DFT results

MgPbSn4Se6 (space group P2/m), neutral vacancy on the Se sublattice (site 4 of 4), 24 atoms per supercell, pure elements as reference by DFT-PBEsol => defect formation energy 2.22 eV
Mg3PdZn, film, in (110) orientation,, approximately 9 Å thick, indexed in the unit cell of the ordered structure by DFT (LDA) => calculated band gap 0.00 eV